Calculated properties

According to r²SCAN, O16Sr2Ti7 (R-3) has a vibrational frequency with the highest IR intensity of 302 cm⁻¹, an integrated intensity of the strongest infrared absorption band of 11476 km/mol, a summed IR intensity ΣI_IR of 42588 km/mol and a highest polar LO phonon frequency of 762 cm⁻¹.
At the r2SCAN+rVV10 and r2SCAN level, AlPSe4 (P-42c) shows a vibrational frequency with the highest IR intensity of 364 cm⁻¹, an integrated intensity of the strongest infrared absorption band of 1144 km/mol, a summed IR intensity ΣI_IR of 1497 km/mol and a highest polar LO phonon frequency of 480 cm⁻¹.
According to r²SCAN, C3Sc4 (I-43d) has a vibrational frequency with the highest IR intensity of 324 cm⁻¹, an integrated intensity of the strongest infrared absorption band of 6053 km/mol, a summed IR intensity ΣI_IR of 17959 km/mol and a highest polar LO phonon frequency of 660 cm⁻¹.
At the r2SCAN+rVV10 and r2SCAN level, Al2Mg2S2Se3 (P-3m1) shows a vibrational frequency with the highest IR intensity of 296 cm⁻¹, an integrated intensity of the strongest infrared absorption band of 1415 km/mol, a summed IR intensity ΣI_IR of 3611 km/mol and a highest polar LO phonon frequency of 578 cm⁻¹.